{"compound": "Ti2Ta3Si4", "space_group": "P21/c", "method": "rMS-RPBEl", "mean density of states in a window of roughly ±0.4 eV centred on EF [states/eV per atom]": 0.417}
{"compound": "Ca-Pd-Au compound Ca3Pd2Au7", "space_group": "C2/m, No. 12", "system": "calcium-site sodium (20-fold site), site fraction 1/9", "method": "PBEsol", "mean density of states in a window of roughly ±0.4 eV centred on EF [states/eV per atom]": 0.364}